We ran r²SCAN on orthorhombic Au5 Mg3 in Cmmm and found that its DOS(EF) (with SOC) is 0.26 per eV per atom.